Simulation summary

Q: What does DFT-HSE06 give for cubic aluminium antimonide (biaxially strained by +2% in the (111) plane)?
A: The calculated smallest direct gap is 1.758 eV.
When unstrained AlSb (F-43m) is measured, the smallest direct gap is 2.27 eV (300 K).

Task: estimate the rVV10 result for Zn6Te5S (Cm) (biaxially strained by -1% in the (001) plane).
Answer: energy relative to the unstrained cell 1.637 meV/atom and mean in-plane stress, positive in tension -0.959 GPa